* calcium telluride (P6_3/mmc): hybrid DFT (HSE06) calculated minimum vertical gap between the valence and conduction bands 3.44 eV
* BeAl2GeAs4 (I-42m): hybrid DFT (HSE06) calculated minimum vertical gap between the valence and conduction bands 1.86 eV, calculated band gap with SOC 1.37 eV